Computed values

CdCrRh4Ga2 in P4/mmm by r²SCAN+rVV10 → magnetic moment 0.00 μ_B/atom
PuMg2 in Fd-3m, #227 by PET-OMat-S (machine-learned potential) → E_form 0.08 eV per atom
neon in Im-3m, #229, +1% biaxial strain parallel to (001) by DFT (LDA) (remark: doubtful) → harmonic mean of the directional hole effective masses 3.714 m₀
RuCoSi in P4/nmm, #129, +3% biaxial strain parallel to (001) by SevenNet-l3i5 (machine-learned potential) → average volume per atom 12.8 Å³ per atom
FeIr2Ge in Fm-3m, #225 by vdW-DF2 → E_form 0.12 eV per atom
Ge2Si7C in Imm2, #44, strained +3% in shear between [010] and [100] by DFT-r2SCAN → energy difference ΔE with respect to the unstrained lattice 2.981 meV/atom, σ_shear 1.725 GPa
C3Se8 in P-1, #2 by rev-vdW-DF2 → average volume per atom 23.2 Å³ per atom
carbon tetrabromide in C2/c, #15, under an applied pressure of 8 GPa by DFT (LDA) → average volume per atom 20.1 Å³ per atom
RuAu5 in C2/m, #12 by N12 → electronic density of states near the Fermi level (within about 0.2 eV) 0.581 states/eV per atom
V2MnSn5Si in C2, #5 by DFT-PBEsol → average volume per atom 18.1 Å³ per atom
cadmium sulphide in R3m, #160, +3% strain along [1-100], no Poisson relaxation by r²SCAN+rVV10 → computed VBM–CBM gap 1.43 eV; vs measured: unstrained CdS (phase not stated): band gap = 2.42 eV (direct, bulk)
GaB2N2P in P3m1, #156 by DFT-r2SCAN → unit-cell edge length a 3.003 Å, unit cell dimension c 15.00 Å, density 4.262 g/cm3, average nearest-neighbor distance ⟨d_NN⟩ 1.723 Å